First-principles data

## PbRhF6 (R-3)
SevenNet-l3i5 (machine-learned potential) results
V/N: 17 A^3/atom